* tetragonal Br1 Cl1 H2 Sr2 (P4mm): rev-vdW-DF2 alloy formation enthalpy from the P4/nmm parent compounds SrHCl and SrHBr 7.011 meV atom⁻¹